Simulation summary

Formula  Space group  Case  Functional  Remark  Result
tetragonal ZrAgGe  I4/mmm  -  PET-OMat-S (machine-learned potential)  -  lowest zone-center optical phonon frequency (negative if imaginary) 76.05 cm^-1
rock-salt GaTe  Fm-3m  +1.5% uniaxial strain along [001]  DFT (PBEsol)  -  mean density of states in a window of roughly ±0.2 eV centred on EF 0.398 states/eV per atom; mean Fermi speed 11.38 10⁵ m/s; energy relative to the unstrained structure 0.918 meV per atom; axial stress under uniaxial loading (tensile positive) 1.087 GPa
tetragonal VAu  P4/mmm  -3% uniaxial strain along [001]  r2SCAN meta-GGA  doubtful  mean density of states in a window of roughly ±0.2 eV centred on EF 1.206 states/eV per atom; energy relative to the unstrained structure 2.145 meV per atom; axial stress under uniaxial loading (tensile positive) -1.661 GPa
WPSe5  C2/c  -  PET-MAD-S 1.6 (machine-learned potential)  without LO-TO splitting  maximum zone-center phonon frequency (no LO-TO splitting) 396 cm^-1
trigonal V₂Zr₃S₃Se₇  P3m1  -  v2-sregTM  -  mean density of states in a window of roughly ±0.4 eV centred on EF 0.434 states/eV per atom; spin polarisation of the electronic states near the Fermi level 68.01 %; largest on-site spin moment 1.327 μ_B
triclinic AlAsSSe₃  P1  on the lattice of AlPSSe3  HISS+SOC  -  calculated minimum direct band gap 2.567 eV
trigonal VPt₂SSe₅  P3m1  no spin  DFT-LDA  doubtful: it includes the strain energy of another functional's geometry  relative energy vs. FM start 101.4 meV per V atom
Rh5Fe  P4/mmm  at 15 GPa  DFT-LDA  not the ground state  mean density of states in a window of roughly ±0.2 eV centred on EF 1.278 states/eV per atom; spin polarisation of the electronic states near the Fermi level 7.58 %; largest on-site spin moment 1.523 μ_B